Formula; Space group; Theory; Limiting carrier injection barrier from rutile TiO2 (HSE06) [eV]; HSE06 electron injection barrier from rutile TiO2 at the most stable facet [eV]; Hole barrier Φh from rutile TiO2 at the HSE06 level [eV]
(110) CuAlSiTe4 surface; I-4; band alignment (HSE06, as a correction to r2SCAN+rVV10); -2.51; 0.72; -2.51